Relaxed structures from a DFT study of a Si vacancy near the interface of Al2O3 on 4H-SiC(0001)

They can include metastable forms and reference structures, such as a clean host or a free molecule. Learned potentials proposed many of the starting structures, and made any amorphous part.

A periodic cell (Al50C75H4O81Si74, net moment 2 μB), relaxed in r2SCAN:
284
Lattice="11.0974 0 0 -0.4268 11.0892 0 0.2194 0.2714 24.2736" pbc="T T T"
C 8.173 0.786 0.119
C 10.322 3.067 0.219
C 7.309 3.734 0.211
C 4.278 4.425 0.174
C 6.481 6.643 0.22
C 0.436 8.194 0.203
C 8.676 8.902 0.249
C 5.582 9.618 0.173
C 0.055 0.079 0.285
C 5.172 1.504 0.315
C 3.425 7.502 0.275
C 2.585 10.466 0.283
C 2.21 2.323 0.377
C 1.288 5.223 0.375
C 9.455 5.964 0.423
Si 6.482 0.254 0.805
Si 8.602 2.508 0.792
Si 5.605 3.256 0.845
Si 4.737 6.176 0.765
Si 6.889 8.389 0.784
Si 8.998 10.671 0.849
Si 0.456 1.827 0.882
Si 7.726 5.435 0.903
Si 1.701 7.002 0.867
Si 3.922 9.197 0.901
Si 0.872 9.886 0.879
Si 3.491 1.059 0.985
Si 2.635 4.042 1.002
Si 9.91 7.684 0.98
Si 10.7 4.726 1.053
C 6.474 0.284 2.727
C 8.601 2.507 2.727
C 4.738 6.21 2.706
C 6.908 8.425 2.708
C 9.027 10.653 2.748
C 3.48 1.043 2.831
C 0.495 1.79 2.777
C 5.606 3.252 2.755
C 2.621 4.01 2.848
C 7.732 5.455 2.792
C 1.752 6.953 2.772
C 9.881 7.689 2.833
C 3.896 9.193 2.777
C 0.921 9.912 2.768
C 10.716 4.725 2.883
Si 1.762 0.544 3.419
Si 9.872 1.29 3.393
Si 6.898 2.012 3.377
Si 3.917 2.774 3.441
Si 8.996 4.217 3.442
Si 6.019 4.978 3.396
Si 3.05 5.745 3.416
Si 8.16 7.19 3.407
Si 5.189 7.933 3.359
Si 2.193 8.678 3.408
Si 10.307 9.423 3.405
Si 7.32 10.148 3.376
Si 4.356 10.897 3.425
Si 0.913 3.498 3.461
Si 0.062 6.464 3.457
C 1.775 0.542 5.308
C 9.882 1.287 5.291
C 6.896 2.013 5.294
C 3.911 2.761 5.325
C 0.919 3.499 5.334
C 9.01 4.224 5.334
C 6.024 4.974 5.299
C 3.051 5.728 5.309
C 0.063 6.457 5.331
C 8.159 7.197 5.301
C 5.183 7.932 5.272
C 2.203 8.673 5.3
C 10.317 9.416 5.282
C 7.323 10.146 5.277
C 4.354 10.894 5.323
Si 3.488 1.032 5.942
Si 0.492 1.773 5.935
Si 5.62 3.244 5.942
Si 2.628 3.999 5.941
Si 10.725 4.729 5.949
Si 7.731 5.472 5.933
Si 4.757 6.213 5.931
Si 1.771 6.952 5.942
Si 9.872 7.696 5.92
Si 6.879 8.432 5.924
Si 3.912 9.165 5.933
Si 0.923 9.9 5.92
Si 9.035 10.642 5.895
Si 6.498 0.291 5.953
Si 8.593 2.493 5.959
C 9.064 10.622 7.747
C 3.496 1.029 7.829
C 0.501 1.774 7.814
C 5.622 3.236 7.839
C 2.628 3.994 7.825
C 10.727 4.733 7.83
C 7.735 5.481 7.814
C 4.756 6.209 7.822
C 1.767 6.943 7.824
C 9.87 7.693 7.797
C 6.865 8.44 7.816
C 3.905 9.168 7.831
C 0.933 9.888 7.8
C 6.519 0.288 7.863
C 8.598 2.491 7.866
Si 2.212 2.266 8.448
Si 9.441 5.981 8.445
Si 0.477 8.17 8.441
Si 8.582 8.923 8.414
Si -0.34 11.121 8.401
Si 5.223 1.489 8.477
Si 10.305 3.003 8.452
Si 7.321 3.768 8.47
Si 4.34 4.475 8.451
Si 1.338 5.218 8.459
Si 6.459 6.718 8.466
Si 3.472 7.438 8.454
Si 5.601 9.686 8.498
Si 2.617 10.399 8.458
Si 8.261 0.723 8.559
C 10.287 3.019 10.334
C 4.339 4.442 10.345
C 9.439 6.027 10.319
C 3.443 7.42 10.35
C 0.463 8.164 10.335
C 8.536 8.986 10.293
C 10.719 11.137 10.28
C 5.232 1.393 10.377
C 2.199 2.279 10.353
C 7.292 3.86 10.368
C 1.328 5.206 10.363
C 6.438 6.779 10.356
C 5.513 9.806 10.424
C 2.568 10.411 10.369
Si 8.89 10.801 10.656
Si 0.47 1.767 10.9
Si 8.537 2.593 10.905
Si 5.643 3.201 10.938
Si 2.621 3.997 10.946
Si 9.825 7.765 10.934
Si 0.86 9.881 10.947
C 5.961 0.159 11.034
Si 3.462 1.048 10.972
Si 10.687 4.756 10.956
Si 7.758 5.598 11.036
Si 4.76 6.204 10.952
Si 1.735 6.914 10.962
Si 6.836 8.532 11.023
Si 3.825 9.145 10.96
O 8.718 11.166 12.216
O 5.99 0.179 12.404
H 0.521 1.7 12.372
H 4.716 6.175 12.444
O 10.578 4.715 12.542
O 8.369 2.649 12.573
O 5.596 3.193 12.61
O 2.757 4.014 12.63
O 1.815 6.853 12.63
O 9.716 7.927 12.595
O 6.883 8.341 12.617
O 3.652 9.178 12.62
O 0.851 9.641 12.596
O 3.574 1.154 12.654
O 7.978 5.744 12.675
Al 4.157 10.777 13.442
Al 8.071 7.452 13.55
Al 9.487 1.087 13.633
Al 3.989 2.907 13.556
Al 9.32 4.146 13.642
Al 2.038 8.468 13.649
Al 10.237 9.297 13.734
Al 6.887 2.492 13.793
Al 2.531 5.427 13.92
O 10.278 2.627 14.11
O 10.405 11.06 14.196
O 7.882 1.066 14.522
O 5.131 1.989 14.639
O 7.719 3.835 14.649
O 8.702 8.926 14.597
O 2.669 10.157 14.581
O 3.911 4.403 14.729
O 2.869 7.086 14.726
O 1.949 1.687 14.842
O 0.483 8.707 14.793
Al 1.023 11.072 14.796
Al 0.651 2.833 15.03
O 1.24 4.569 14.954
O 9.75 5.272 15.047
O 5.12 10.471 15.08
O 7.592 6.866 15.239
Al 7.948 5.2 15.75
Al 6.649 11.207 15.725
Al 0.125 5.514 15.981
Al 3.801 9.638 16.044
Al 4.724 1.411 16.24
Al 8.127 8.417 16.211
Al 4.423 4.42 16.416
Al 2.833 7.181 16.483
O 10.911 2.415 16.613
Al 0.364 8.618 16.625
O 0.533 10.703 16.554
O 0.975 6.895 16.659
O 6.203 4.416 16.781
O 4.514 8.028 16.812
O 2.292 8.909 16.831
O 6.388 1.401 16.874
O 7.343 10.047 16.857
O 3.454 11.145 16.993
O 4.027 2.797 17.129
O 9.682 8.469 17.145
O 8.883 5.11 17.326
O 3.244 5.557 17.267
Al 0.205 0.969 17.534
O 0.332 4.713 17.633
Al 6.827 2.97 17.689
Al 10.016 3.595 17.75
O 7.274 7.477 17.711
Al 1.897 10.473 17.814
O 8.508 2.656 18.087
Al 5.608 7.797 18.198
O 1.822 1.115 18.336
Al 1.86 5.196 18.405
Al 8.634 6.525 18.365
O 9.631 11.242 18.518
Al 3.255 2.133 18.572
O 0.562 9.097 18.59
Al 7.102 10.337 18.655
O 5.524 9.505 18.866
Al 9.881 9.117 18.979
O 10.618 2.629 19.222
O 2.359 3.575 19.196
O 2.675 10.018 19.316
Al 9.131 1.48 19.393
O 6.147 3.474 19.359
O 9.816 7.276 19.429
O 7.351 0.831 19.538
O 4.581 1.202 19.463
O 5.345 6.478 19.511
O 8.16 9.322 19.594
O 1.68 6.459 19.677
Al 4.286 10.482 19.661
O 8.122 5.541 19.762
Al 1.768 8.447 19.818
Al 6.464 5.133 19.937
Al 0.994 2.857 20.108
Al 5.907 2.057 20.448
O 3.369 8.153 20.596
Al 9.426 6.304 20.923
O 10.19 9.73 20.911
O 1.513 1.38 21.023
Al 4.413 6.91 21.058
O 9.61 1.178 21.193
O 0.666 4.197 21.183
Al 1.501 5.825 21.426
Al 8.51 9.202 21.394
O 4.505 10.339 21.425
Al 11.149 0.276 21.48
O 1.353 9.113 21.509
O 4.417 2.563 21.599
O 3.416 5.481 21.597
O 11.019 6.855 21.735
O 8.274 7.415 21.711
O 7.198 2.347 21.786
O 6.44 5.156 21.778
O 5.721 7.891 21.851
O 9.243 4.702 22.012
Al 3.016 9.342 22.041
O 7.265 10.374 21.96
Al 2.976 1.449 22.121
Al 8.257 0.955 22.38
Al 7.651 3.965 22.517
Al 0 8.524 22.536
Al 5.749 9.613 22.479
Al 3.936 4.072 22.614
Al 6.878 6.795 22.566
Al 10.837 4.211 22.736
O 2.756 10.968 23.03
O 0.396 0.365 23.132
O 3.509 8.043 23.119
O 9.378 9.162 23.102
O 2.601 2.823 23.174
O 1.226 5.26 23.218
H 5.365 1.768 23.494
H 9.721 6.279 23.608

A periodic cell (Al50C75H4O81Si74, charge -1, net moment 1 μB), relaxed in r2SCAN:
284
Lattice="11.0974 0 0 -0.4268 11.0892 0 0.2194 0.2714 24.2736" pbc="T T T"
C 8.162 0.8 0.118
C 10.312 3.085 0.218
C 7.298 3.752 0.207
C 4.265 4.443 0.173
C 6.468 6.661 0.218
C 0.422 8.212 0.204
C 5.568 9.632 0.176
C 0.042 0.095 0.29
C 5.158 1.521 0.313
C 3.412 7.519 0.284
C 8.661 8.918 0.255
C 2.573 10.481 0.287
C 2.198 2.34 0.375
C 1.278 5.243 0.379
C 9.444 5.984 0.424
Si 6.468 0.269 0.806
Si 8.59 2.525 0.792
Si 5.592 3.275 0.843
Si 4.723 6.195 0.769
Si 6.874 8.405 0.793
Si 0.443 1.844 0.885
Si 7.714 5.456 0.903
Si 1.687 7.022 0.876
Si 3.908 9.211 0.909
Si 0.857 9.901 0.888
Si 8.984 10.686 0.857
Si 3.476 1.076 0.986
Si 2.622 4.059 1.004
Si 9.896 7.704 0.989
Si 10.69 4.745 1.055
C 6.452 0.3 2.724
C 8.584 2.527 2.723
C 5.587 3.274 2.747
C 4.719 6.232 2.708
C 6.887 8.444 2.715
C 3.457 1.062 2.827
C 0.475 1.808 2.776
C 2.602 4.029 2.847
C 7.716 5.481 2.787
C 1.733 6.974 2.781
C 9.861 7.711 2.842
C 3.875 9.209 2.781
C 0.899 9.928 2.777
C 9.005 10.671 2.755
C 10.702 4.746 2.882
Si 1.739 0.562 3.425
Si 9.852 1.307 3.401
Si 6.876 2.031 3.37
Si 3.897 2.792 3.44
Si 8.979 4.243 3.435
Si 6.003 5.003 3.391
Si 3.03 5.763 3.424
Si 8.139 7.215 3.422
Si 5.17 7.954 3.374
Si 2.174 8.698 3.425
Si 10.283 9.445 3.425
Si 7.298 10.166 3.389
Si 4.329 10.914 3.424
Si 0.894 3.515 3.467
Si 0.04 6.484 3.468
C 1.742 0.558 5.308
C 9.854 1.306 5.296
C 6.867 2.034 5.273
C 3.888 2.779 5.317
C 0.896 3.513 5.339
C 8.989 4.258 5.313
C 6.006 5.007 5.282
C 3.029 5.744 5.315
C 0.036 6.479 5.338
C 8.132 7.23 5.319
C 5.161 7.957 5.287
C 2.18 8.693 5.319
C 10.284 9.443 5.306
C 7.291 10.169 5.288
C 4.312 10.909 5.308
Si 6.444 0.31 5.938
Si 3.452 1.047 5.937
Si 8.565 2.533 5.933
Si 5.603 3.279 5.918
Si 7.711 5.5 5.936
Si 4.739 6.234 5.936
Si 9.846 7.721 5.946
Si 0.893 9.922 5.946
Si 8.996 10.667 5.935
Si 0.463 1.786 5.952
Si 2.608 4.009 5.95
Si 10.701 4.747 5.953
Si 1.745 6.968 5.952
Si 6.849 8.464 5.967
Si 3.892 9.188 5.96
C 6.441 0.323 7.82
C 3.453 1.038 7.809
C 0.469 1.779 7.831
C 8.563 2.543 7.798
C 5.609 3.291 7.787
C 2.611 3.995 7.832
C 10.705 4.742 7.828
C 7.72 5.512 7.814
C 4.741 6.229 7.821
C 1.741 6.95 7.825
C 9.845 7.719 7.821
C 0.894 9.908 7.825
C 8.99 10.66 7.801
C 6.83 8.477 7.878
C 3.89 9.186 7.867
Si 5.175 1.563 8.418
Si 4.326 4.497 8.449
Si 8.144 0.817 8.486
Si 2.189 2.261 8.472
Si 10.268 3.006 8.453
Si 7.309 3.79 8.451
Si 1.321 5.216 8.46
Si 9.429 5.996 8.456
Si 6.444 6.732 8.489
Si 3.446 7.44 8.454
Si 0.459 8.181 8.462
Si 8.553 8.952 8.476
Si 2.594 10.411 8.474
Si 10.697 11.134 8.452
Si 5.574 9.753 8.602
C 5.058 1.698 10.221
C 8.23 0.841 10.271
C 10.275 3.009 10.33
C 4.33 4.486 10.345
C 9.454 6.004 10.328
C 3.394 7.356 10.328
C 10.717 11.103 10.327
C 2.204 2.235 10.39
C 7.331 3.816 10.36
C 1.323 5.167 10.354
C 6.45 6.711 10.38
C 0.469 8.15 10.359
C 8.546 8.943 10.354
C 2.591 10.386 10.382
C 5.468 9.603 10.649
Si 0.457 1.75 10.905
Si 8.538 2.482 10.882
Si 5.651 3.268 10.909
Si 2.63 3.965 10.945
Si 10.696 4.718 10.944
Si 8.936 10.697 10.9
Si 3.554 1.007 10.979
Si 7.789 5.535 11.042
Si 4.741 6.205 10.956
Si 1.71 6.864 10.965
Si 9.838 7.729 10.969
Si 3.756 9.03 10.969
Si 0.873 9.884 10.958
Si 6.858 8.422 11.086
O 5.275 10.65 11.715
H 0.467 1.701 12.386
H 4.682 6.192 12.449
O 10.642 4.689 12.535
O 9.069 10.751 12.548
O 8.444 2.533 12.569
O 5.654 3.182 12.59
O 2.794 3.974 12.633
O 1.768 6.786 12.633
O 9.745 7.89 12.63
O 3.508 8.969 12.62
O 0.814 9.695 12.612
O 3.754 1.089 12.671
O 8.047 5.66 12.689
O 6.912 8.236 12.68
Al 4.198 10.561 13.239
Al 4.058 2.89 13.553
Al 9.373 4.167 13.627
Al 8.161 7.42 13.583
Al 1.957 8.419 13.648
Al 9.558 1.088 13.704
Al 10.154 9.473 13.664
Al 6.949 2.529 13.8
Al 2.545 5.401 13.905
O 10.31 2.657 14.158
O 10.469 11.161 14.419
O 7.889 1.04 14.487
O 2.69 10.107 14.547
O 8.706 8.941 14.621
O 5.237 2.058 14.661
O 7.789 3.833 14.653
O 3.946 4.403 14.721
O 2.847 7.054 14.721
O 0.441 8.734 14.768
Al 1.102 11.056 14.813
O 2.05 1.683 14.857
O 5.159 10.418 14.921
Al 0.713 2.802 15.042
O 1.279 4.543 14.968
O 9.793 5.294 15.043
O 7.644 6.849 15.262
Al 6.644 11.169 15.673
Al 8.011 5.192 15.753
Al 0.167 5.509 15.973
Al 3.829 9.62 15.954
Al 4.739 1.429 16.211
Al 8.152 8.417 16.213
Al 4.455 4.417 16.405
Al 2.853 7.173 16.47
O 10.982 2.397 16.639
Al 0.377 8.628 16.588
O 0.613 10.672 16.58
O 0.989 6.9 16.659
O 6.234 4.395 16.779
O 4.557 8.019 16.768
O 2.335 8.892 16.818
O 7.329 10.035 16.845
O 6.403 1.36 16.86
O 3.521 11.117 16.936
O 4.051 2.797 17.132
O 9.702 8.484 17.155
O 8.92 5.095 17.334
O 3.272 5.555 17.27
Al 0.264 0.929 17.52
O 0.362 4.709 17.63
Al 6.851 2.937 17.669
Al 10.054 3.579 17.746
O 7.298 7.472 17.719
Al 1.972 10.453 17.794
O 8.537 2.632 18.053
Al 5.626 7.795 18.172
O 1.878 1.101 18.332
Al 1.884 5.2 18.402
Al 8.655 6.514 18.362
O 9.683 11.244 18.525
Al 3.28 2.143 18.577
O 0.588 9.083 18.602
Al 7.11 10.336 18.639
O 5.544 9.49 18.874
Al 9.907 9.109 18.969
O 2.375 3.577 19.204
O 10.617 2.655 19.252
O 6.171 3.465 19.348
O 2.715 10.005 19.306
Al 9.157 1.476 19.38
O 9.825 7.274 19.431
O 7.37 0.831 19.526
O 4.604 1.199 19.46
O 5.355 6.475 19.495
O 8.186 9.343 19.587
O 1.693 6.456 19.679
Al 4.316 10.48 19.663
O 8.134 5.537 19.761
Al 1.783 8.447 19.816
Al 6.476 5.129 19.921
Al 1.004 2.87 20.116
Al 5.921 2.06 20.444
O 3.372 8.146 20.609
Al 9.43 6.31 20.924
O 10.201 9.719 20.938
O 1.516 1.385 21.024
Al 4.425 6.904 21.04
O 9.611 1.168 21.19
O 0.677 4.208 21.192
Al 1.506 5.838 21.427
Al 8.508 9.209 21.389
O 4.508 10.343 21.429
Al 11.154 0.279 21.481
O 1.362 9.125 21.506
O 4.419 2.569 21.594
O 3.423 5.486 21.593
O 11.022 6.868 21.735
O 8.271 7.42 21.703
O 7.203 2.352 21.784
O 6.442 5.161 21.767
O 5.718 7.894 21.847
O 9.245 4.713 22.014
Al 3.02 9.347 22.043
O 7.259 10.377 21.957
Al 2.979 1.456 22.122
Al 8.258 0.957 22.379
Al 7.652 3.973 22.514
Al -0.008 8.548 22.526
Al 5.747 9.613 22.485
Al 3.935 4.08 22.614
Al 6.876 6.801 22.563
Al 10.84 4.227 22.739
O 2.753 10.976 23.031
O 0.386 0.371 23.136
O 3.506 8.058 23.129
O 9.359 9.169 23.11
O 2.598 2.833 23.17
O 1.228 5.278 23.22
H 5.353 1.782 23.493
H 9.717 6.305 23.61

A periodic cell (Al50C75H4O81Si74), relaxed in r2SCAN:
284
Lattice="11.0974 0 0 -0.4268 11.0892 0 0.2194 0.2714 24.2736" pbc="T T T"
C 8.163 0.799 0.118
C 10.312 3.084 0.219
C 7.299 3.751 0.208
C 4.266 4.442 0.173
C 6.468 6.66 0.218
C 0.423 8.212 0.205
C 5.569 9.631 0.176
C 0.044 0.094 0.29
C 5.159 1.52 0.313
C 3.413 7.517 0.283
C 8.662 8.918 0.254
C 2.574 10.479 0.288
C 2.2 2.339 0.375
C 1.278 5.241 0.378
C 9.445 5.983 0.424
Si 6.469 0.267 0.802
Si 8.591 2.524 0.788
Si 5.593 3.274 0.839
Si 4.724 6.193 0.765
Si 6.875 8.403 0.788
Si 0.444 1.843 0.882
Si 7.715 5.455 0.9
Si 1.687 7.021 0.872
Si 3.908 9.21 0.905
Si 0.859 9.9 0.886
Si 8.985 10.685 0.853
Si 3.477 1.075 0.984
Si 2.623 4.058 1.001
Si 9.897 7.703 0.985
Si 10.691 4.744 1.052
C 6.453 0.298 2.724
C 8.585 2.526 2.723
C 5.587 3.272 2.747
C 4.719 6.23 2.708
C 6.888 8.443 2.714
C 3.458 1.06 2.828
C 0.477 1.806 2.777
C 2.603 4.027 2.847
C 7.716 5.479 2.787
C 1.733 6.972 2.781
C 9.862 7.71 2.842
C 3.876 9.206 2.78
C 0.9 9.927 2.779
C 9.006 10.67 2.755
C 10.703 4.745 2.882
Si 1.74 0.56 3.421
Si 9.854 1.306 3.394
Si 6.877 2.03 3.363
Si 3.898 2.791 3.436
Si 8.979 4.242 3.429
Si 6.003 5.001 3.386
Si 3.031 5.761 3.419
Si 8.139 7.213 3.415
Si 5.17 7.952 3.368
Si 2.174 8.695 3.421
Si 10.284 9.443 3.42
Si 7.299 10.164 3.381
Si 4.329 10.911 3.417
Si 0.895 3.514 3.462
Si 0.041 6.483 3.463
C 1.745 0.556 5.311
C 9.855 1.305 5.295
C 6.868 2.03 5.273
C 3.889 2.776 5.318
C 0.896 3.512 5.338
C 8.989 4.258 5.312
C 6.006 5.003 5.283
C 3.029 5.741 5.314
C 0.036 6.478 5.338
C 8.132 7.227 5.316
C 5.16 7.953 5.285
C 2.179 8.69 5.318
C 10.284 9.441 5.306
C 7.292 10.165 5.286
C 4.312 10.905 5.307
Si 6.443 0.304 5.919
Si 3.456 1.045 5.932
Si 0.466 1.785 5.945
Si 8.566 2.534 5.919
Si 5.603 3.276 5.911
Si 2.608 4.008 5.944
Si 10.702 4.746 5.947
Si 7.711 5.498 5.93
Si 4.738 6.23 5.93
Si 1.745 6.964 5.947
Si 9.846 7.718 5.94
Si 0.894 9.919 5.94
Si 8.997 10.665 5.922
Si 6.849 8.458 5.957
Si 3.89 9.182 5.952
C 6.44 0.31 7.817
C 3.461 1.035 7.816
C 0.473 1.777 7.83
C 8.565 2.546 7.794
C 5.613 3.287 7.792
C 2.611 3.992 7.83
C 10.704 4.741 7.827
C 7.72 5.511 7.813
C 4.74 6.224 7.82
C 1.738 6.946 7.824
C 9.842 7.719 7.819
C 0.892 9.906 7.824
C 8.99 10.66 7.799
C 6.83 8.471 7.873
C 3.887 9.179 7.864
Si 8.14 0.822 8.435
Si 5.186 1.561 8.409
Si 10.274 3.006 8.442
Si 7.31 3.796 8.447
Si 4.323 4.493 8.443
Si 10.7 11.133 8.442
Si 2.193 2.26 8.466
Si 1.32 5.212 8.457
Si 9.428 5.995 8.452
Si 6.441 6.727 8.483
Si 3.443 7.431 8.45
Si 0.457 8.175 8.458
Si 8.55 8.946 8.47
Si 2.592 10.404 8.47
Si 5.569 9.732 8.585
C 5.109 1.671 10.241
C 8.235 0.864 10.251
C 10.274 2.992 10.325
C 4.33 4.466 10.341
C 9.45 6.004 10.325
C 3.392 7.342 10.328
C 10.697 11.106 10.322
C 2.225 2.225 10.387
C 7.33 3.828 10.364
C 1.319 5.156 10.355
C 6.443 6.712 10.377
C 0.464 8.144 10.356
C 8.534 8.939 10.354
C 2.581 10.379 10.378
C 5.46 9.606 10.628
Si 0.467 1.743 10.909
Si 8.535 2.522 10.905
Si 5.661 3.274 10.934
Si 10.689 4.719 10.943
Si 8.934 10.668 10.921
Si 3.567 0.982 10.99
Si 2.629 3.959 10.954
Si 7.787 5.55 11.048
Si 4.741 6.195 10.958
Si 1.705 6.857 10.969
Si 9.835 7.725 10.974
Si 3.75 9.018 10.966
Si 0.862 9.87 10.96
Si 6.846 8.419 11.086
O 5.258 10.683 11.664
H 0.481 1.701 12.387
H 4.687 6.176 12.45
O 10.625 4.685 12.531
O 8.423 2.513 12.57
O 5.643 3.179 12.603
O 2.789 3.971 12.637
O 1.766 6.786 12.634
O 9.737 7.893 12.63
O 3.521 8.971 12.617
O 0.809 9.683 12.607
O 9.04 10.758 12.554
O 3.76 1.076 12.67
O 8.035 5.677 12.688
O 6.901 8.251 12.679
Al 4.186 10.558 13.259
Al 4.031 2.883 13.582
Al 8.148 7.431 13.591
Al 9.556 1.087 13.723
Al 9.379 4.184 13.655
Al 1.954 8.416 13.66
Al 10.166 9.46 13.686
Al 6.939 2.532 13.826
Al 2.543 5.406 13.918
O 10.309 2.66 14.149
O 10.485 11.162 14.398
O 7.888 1.044 14.498
O 2.69 10.116 14.538
O 7.792 3.843 14.649
O 8.703 8.944 14.623
O 5.231 2.054 14.668
O 3.941 4.404 14.73
O 2.849 7.06 14.722
O 2.067 1.715 14.823
O 0.44 8.723 14.774
Al 1.114 11.085 14.823
O 5.165 10.408 14.909
Al 0.713 2.817 15.04
O 1.27 4.557 14.965
O 9.791 5.308 15.049
O 7.633 6.853 15.262
Al 6.642 11.166 15.68
Al 7.99 5.196 15.77
Al 0.164 5.52 15.985
Al 3.835 9.62 15.957
Al 4.747 1.442 16.231
Al 8.151 8.418 16.222
Al 4.46 4.427 16.415
Al 2.857 7.18 16.476
O 10.988 2.401 16.628
Al 0.381 8.631 16.601
O 0.62 10.698 16.575
O 0.997 6.905 16.667
O 6.248 4.398 16.771
O 4.558 8.024 16.771
O 2.335 8.903 16.807
O 7.327 10.034 16.848
O 6.412 1.366 16.861
O 3.526 11.122 16.924
O 4.061 2.809 17.144
O 9.704 8.487 17.154
O 8.925 5.1 17.336
O 3.277 5.562 17.272
Al 0.27 0.948 17.541
O 0.367 4.711 17.632
Al 6.86 2.94 17.681
Al 10.061 3.582 17.747
O 7.3 7.471 17.718
Al 1.976 10.464 17.792
O 8.547 2.636 18.058
Al 5.628 7.798 18.178
O 1.893 1.111 18.334
Al 1.888 5.206 18.408
Al 8.66 6.518 18.369
O 9.688 11.239 18.525
Al 3.289 2.155 18.593
O 0.591 9.09 18.592
Al 7.111 10.338 18.644
O 5.545 9.494 18.875
Al 9.909 9.118 18.971
O 10.641 2.634 19.233
O 2.382 3.586 19.212
O 6.174 3.47 19.348
O 2.719 10.007 19.3
Al 9.163 1.471 19.382
O 9.83 7.279 19.433
O 7.376 0.835 19.523
O 4.612 1.2 19.459
O 5.356 6.477 19.497
O 8.186 9.342 19.587
O 1.695 6.464 19.681
Al 4.318 10.48 19.668
O 8.138 5.539 19.763
Al 1.785 8.453 19.815
Al 6.478 5.134 19.926
Al 1.011 2.872 20.12
Al 5.925 2.064 20.447
O 3.375 8.154 20.608
Al 9.433 6.314 20.927
O 10.202 9.723 20.935
O 1.522 1.386 21.026
Al 4.424 6.908 21.042
O 9.618 1.175 21.189
O 0.672 4.211 21.188
Al 1.506 5.842 21.428
Al 8.51 9.21 21.389
O 4.508 10.348 21.433
Al 11.159 0.28 21.482
O 1.363 9.132 21.503
O 4.42 2.571 21.593
O 3.422 5.488 21.594
O 11.025 6.871 21.738
O 8.273 7.423 21.705
O 7.206 2.354 21.785
O 6.442 5.163 21.77
O 5.719 7.897 21.849
O 9.245 4.715 22.016
Al 3.02 9.348 22.045
O 7.262 10.381 21.956
Al 2.984 1.455 22.124
Al 8.262 0.959 22.376
Al 7.653 3.975 22.514
Al -0.006 8.551 22.524
Al 5.75 9.616 22.483
Al 3.936 4.082 22.612
Al 6.876 6.803 22.562
Al 10.839 4.227 22.737
O 2.754 10.976 23.035
O 0.388 0.37 23.137
O 3.503 8.055 23.129
O 9.361 9.172 23.109
O 2.601 2.832 23.171
O 1.228 5.275 23.221
H 5.353 1.781 23.492
H 9.717 6.303 23.61
